Calculated properties

Ba2ZnSb2(010) (Ibam), Ba termination above Sb, from the bulk band edges / r²SCAN+rVV10 / E_vac − E_VBM: 3.0 eV
SrMnO3(001) (C2221), SrO termination above O and Mn, from the bulk band edges / HSE06 / E_vac − E_VBM: 5.3 eV
LiMg4Os2H13(10-11) (P63/mmc), MgH termination above MgH3, from the bulk band edges / HSE06 / E_vac − E_VBM: 5.8 eV
CsFe3(SeO3)2F6 (P-3m1), (10-12) surface, ending in F over O, from the bulk band edges / HSE06 / E_vac − E_VBM: 8.7 eV
C2H6K3O8P(100) (P-1), half a layer of O termination above H, from the bulk band edges / HSE06 / E_vac − E_VBM: 6.6 eV
MgHgZn2Se4(110) (I-42m), Zn2Se2 termination above MgHgSe2, from the bulk band edges / r²SCAN+rVV10 / E_vac − E_VBM: 6.1 eV
GeSb4Se7(0001) (P-3m1), Se termination above Sb, Se and Ge, from the bulk band edges / HSE06 / E_vac − E_VBM: 5.1 eV
triclinic NbS3(100), S termination above S and Nb, from the bulk band edges / r²SCAN+rVV10 / E_vac − E_VBM: 4.8 eV
NaDyNiWO6 (P21), (100) surface, ending in O over O, O and Dy, from the bulk band edges / HSE06 (remark: 4f levels left out) / E_vac − E_VBM: 7.1 eV
Ca5P8 (C2/m), (131) surface, ending in P over P and Ca5P4, from the bulk band edges / HSE06 / E_vac − E_VBM: 4.7 eV
Li2MgBr4(110) (Cmmm), half a layer of Li termination above 2 Br, from the bulk band edges / r2SCAN / E_vac − E_VBM: 6.4 eV
Tm(OH)2Cl(001) (P21/m), Cl termination above H, from the bulk band edges / HSE06 (remark: 4f levels left out) / E_vac − E_VBM: 8.3 eV
Ba2Cu(OH)6(10-1) (P21/c), H termination above O, from the bulk band edges / r2SCAN / E_vac − E_VBM: 4.2 eV
La2ZnTiO6 (P21/c), (010) surface, ending in O over O and La, from the bulk band edges / r2SCAN / E_vac − E_VBM: 6.1 eV
Ca2SnO2S2(111) (C2/m), O termination above S, from the bulk band edges / r2SCAN / E_vac − E_VBM: 5.4 eV
tetragonal AgInS2(101), S termination above In, from the bulk band edges / r2SCAN / E_vac − E_VBM: 6.0 eV
willemite-type Zn2GeO4(10-11), O (out of ZnO) termination above Zn, Zn, O, Ge, 2 O and O, from the bulk band edges / HSE06 / E_vac − E_VBM: 8.8 eV
PtP2O6(101) (Pmna), half a layer of O termination above O and P, from the bulk band edges / r2SCAN / E_vac − E_VBM: 8.1 eV
Cs3B6H12Se4Br(11-20) (P63mc), Cs termination above 2 H and B2H2Se, from the bulk band edges / HSE06 / E_vac − E_VBM: 5.4 eV
Ga2SnTe(001) (I-42d), half a layer of Ga termination above SnTe, from the bulk band edges / r²SCAN+rVV10 / E_vac − E_VBM: 4.4 eV
weberite Na2NiCrF7(011), F (out of 3 F) termination above F, from the bulk band edges / r²SCAN+U / E_vac − E_VBM: 8.0 eV
TlFe2S2(041) (Cmcm), S termination above 2 Fe, from the bulk band edges / HSE06 / E_vac − E_VBM: 4.6 eV
Bi4SeS5(201) (C2/m), half a layer of Se termination above S, from the bulk band edges / HSE06 / E_vac − E_VBM: 6.0 eV
Al4Sb3As(210) (P-43m), half a layer of Al termination above Al and SbAs, from the bulk band edges / r²SCAN+rVV10 / E_vac − E_VBM: 5.0 eV